{"formula": "monoclinic Li2RbPSe3S", "sg": "Cm, no. 8", "xc": "PET-OMat-S (machine-learned potential)", "cell volume per atom [Å³/atom]": 25.8}